Computed values

Calculations on tetragonal Mg5Pt11Ge2(115) surface (P4/mmm) with r2SCAN yield a γ_surf of 1.42 J/m².
Calculations on triclinic HP2O3(001) surface (P1) (another cut of the same face) with r2SCAN yield a γ_surf of 0.02 J/m².
With r2SCAN, we obtain for cubic CuBe2 (Fd-3m) an average volume per atom of 8.8 Å3/atom.
Calculations on Y4C7 (P21/c) with r2SCAN yield a modulus of rigidity of 66 GPa and a modulus of elasticity in tension of 167 GPa.
With r²SCAN+D4, we obtain for trigonal GeTe2 (P3m1) (remark: without spin-orbit coupling) a calculated energy gap of 0.19 eV. In experiments on GeTe2 (amorphous), the optical gap is 0.85 eV (film, as-deposited by vacuum evaporation, Tauc plot).
With r2SCAN, we obtain for hexagonal TiMoC2 (P63/mmc) an average volume per atom of 10.2 Å3/atom.
Calculations on trigonal BaCa7Mn15BeP16(11-20) surface (P3m1) with r2SCAN yield a γ_surf of 1.16 J/m².
With r2SCAN, we obtain for rhombohedral Mg3Ni4ScTi8O24 (R-3) an E_form of -2.87 eV atom⁻¹.